DFT results

| crystal | space group | functional | magnetic moment [μB/atom] |
|---|---|---|---|
| Zn(OH)Cl | Pna21 | GGA-PBEsol | 0.00 |